DFT results

Cu$_{2}$SiSe$_{3}$ (space group P2$_{1}$/c), (001) in-plane biaxial strain of +1.5%, no out-of-plane cell relaxation by HSE06 => theoretical smallest direct gap 2.040 eV
Hf2MoCo6Al3 (space group P4/mmm), +3.6% biaxial strain in the (001) plane, other dimensions held by PBEsol => mean distance to the nearest neighbour 2.614 Å, shortest distance from Mo to its first shell of neighbours 2.601 Å, longest distance from Mo to its first shell of neighbours 3.092 Å
LuLiSn$_{2}$ (space group P4/nmm), lattice parameters set to LuZnSn$_{2}$ values by PBEsol => bulk modulus 58 GPa
VFeAs2 (space group Pmc21), spins up-up-down-down by TM => density of states within about 0.4 eV of the Fermi level 0.738 states/eV per atom, largest spin moment on one atom 1.373 μB, energy relative to the parallel start 18.26 meV per Fe atom
C10H12N2O8Se2 (space group P-1), on the lattice of C10H12N2O8S2 by r2SCAN+D3(BJ) (remark: doubtful) => hole mass (harmonic mean over directions) 6.509 m_e
Li$_{2}$HgSiSe$_{4}$ (space group Ama2) by PBEsol+D3(BJ) (remark: doubtful) => hole mass (harmonic mean over directions) 0.718 m_e
In$_{3}$B$_{3}$N$_{4}$As$_{2}$ (space group Amm2) by vdW-DF-cx (remark: doubtful: it includes the strain energy of another functional's geometry) => energy of formation 0.0 eV/atom
Rb$_{2}$In$_{2}$As$_{2}$O (space group C2/m) by MACE-MPA-0 (machine-learned potential) => energy of formation -0.8 eV/atom
Ta2Ru4NiIr (space group P4/mmm) by r2SCAN => density 14.84 g/cm³, mean distance to the nearest neighbour 2.690 Å, lattice constant a 3.863 Å, lattice constant c 7.626 Å, mean distance from the Ir site to its 12 nearest neighbours 2.745 Å
ordered K$_{1.5}$Rb$_{1.5}$H$_{2}$F (space group C2) by PBEsol (remark: without LO-TO splitting) => top optical phonon 737 cm-1
SrPtH$_{4}$ (space group Immm) by LDA (remark: without LO-TO splitting) => top optical phonon 2118 cm-1
NaClF6 (space group R-3) by PBEsol => onset of strong absorption (10 per μm) 2.966 eV, reflectance at 589 nm 14.32 %, refractive index at 589 nm 2.218, extinction coefficient at 589 nm 0.000
Fe$_{3}$IrSi$_{4}$ (space group R3) by PBEsol+SOC => net moment 0.1 μB/atom
Sr$_{2}$CaRuO$_{6}$ (space group I4/m), -2.4% equibiaxial strain in (001) by r2SCAN => strain normal to the (001) plane 1.720 %
ordered BeAl$_{0.5}$Ga$_{0.5}$SiN$_{3}$ (space group P1) by HSE06 => mean electron mass 0.38 m_e
CdCoOS (space group P4/nmm) by CHGNet 0.3.0 (machine-learned potential) => lowest optical phonon at the zone centre (negative if imaginary) 18.01 cm⁻¹
MgCd2Sn2O5 (space group Cm), on the lattice of MgCd2Zn2O5 by HSE06 => density of states within about 0.2 eV of the Fermi level 0.058 states/eV per atom
Ag$_{2}$Cu$_{5}$ (space group I4/mmm) by LDA => density of states within about 0.2 eV of the Fermi level 0.288 states/eV per atom
CCl$_{3}$F$_{3}$Sn (space group C2/m) by LDA => volume 21 Å³/atom
As2SeTe2 (space group R-3m) by HSE06 => theoretical smallest direct gap 0.871 eV
CsIn$_{4}$I$_{5}$ (space group R$\bar{3}$m) by WC => elastic constant C13 18.43 GPa, elastic constant C33 22.49 GPa, elastic constant C44 16.15 GPa, Poisson's ratio (Hill average) 0.343, longitudinal speed of sound in a polycrystal 2.449 km/s, transverse speed of sound in a polycrystal 1.197 km/s
PbGeTeO$_{6}$ (space group P$\bar{6}$c2) by mBJ => theoretical band gap 3.6 eV
SnV2S5Te (space group P3m1) by r2SCAN+D3(BJ) => energy of formation -0.6 eV/atom
FeRu$_{2}$Co$_{2}$Pt$_{4}$ (space group Cm) by r2SCAN => density of states within about 0.2 eV of the Fermi level 0.950 states/eV per atom, spin polarisation near the Fermi level -2.50 %, largest spin moment on one atom 3.226 μB